Computed values

Task: estimate the r²SCAN with spin–orbit coupling result for orthorhombic Na$_{2}$S$_{5}$ (sodium sulfide) (Pnma).
Answer: intrinsic electrical conductivity divided by the relaxation time at 900 K 4.7e-05 ×10¹⁸ per Ω m s

Q: What does HSE06 with spin–orbit coupling give for trigonal HfSeS (P3m1)?
A: The conductivity-to-relaxation-time ratio (undoped, a direction, 900 K) is 0.0073 ×10¹⁸ per Ω m s and the ratio of c-axis electrical conductivity to relaxation time at 900 K without doping is 0.0011 ×10¹⁸ per Ω m s.